| Crystal | Space group | Case | Functional | Result |
|---|---|---|---|---|
| Au3In2Ag | No. 12 | at 2 GPa | r²SCAN+rVV10 | calculated energy band gap 0.0 eV |
| Ge4Si5C3 | P3m1 | at 4 GPa | r²SCAN+D3(BJ) | volume per atom 16 Å3/atom |
| Si2GeSn | No. 25 | +3% shear strain between [100] and [001] | DFT-PBEsol | mean nearest-neighbour (NN) spacing 2.440 Å; minimum first-shell distance around Ge 2.431 Å; longest center-to-vertex distance in the Ge coordination polyhedron 2.611 Å |
| Y2TaNbO8 | No. 5 | -0.75% uniaxial strain along [001] | MACE-MPA-0 (machine-learned potential) | E_strained − E_unstrained 0.509 meV/atom; uniaxial tensile stress (negative in compression) -1.710 GPa |
| PbMnAs2 | No. 160 | at 4 GPa | DFT-PBE | electronic DOS in a window of about ±0.2 eV centered on the Fermi energy 0.530 states/eV per atom; average electron speed at the Fermi level 4.413 10⁵ m/s; spin polarization ratio near the Fermi energy -2.50 %; largest local magnetic moment (spin contribution) 3.115 μ_B |
| 4H-SiC | P63mc | -2% uniaxial strain along [11-20] | DFT-PBEsol | lowest optical-branch frequency at the BZ center (negative for an imaginary mode) 185.6 1/cm |
| RhCo | No. 187 | +2.4% biaxial strain in the (10-10) plane, other dimensions held | rSCAN | magnetic moment 1.4 μB/atom |
| GaBPSb | No. 156 | +0.8% biaxial strain in the (10-10) plane | HSE06@PBE | calculated minimum direct band gap 1.568 eV |
| CoPd | No. 156 | no spin | DFT-PBE | electronic DOS in a window of about ±0.2 eV centered on the Fermi energy 2.785 states/eV per atom |
| Cu2SiPAs | P4mm | - | DFT-PBE | density 5.228 g/cm3; mean nearest-neighbour (NN) spacing 2.490 Å; cell parameter a 3.542 Å; cell length c 6.611 Å; mean Si-site bond distance (CN = 5) 2.553 Å |
| BaSrZr2O6 | No. 38 | started as Amm2 | MACE-MPA-0 (machine-learned potential) | ΔHf -3.4 eV/atom |
| In3AlB2N6 | No. 8 | - | PBE0@PBE | calculated energy band gap 2.4 eV |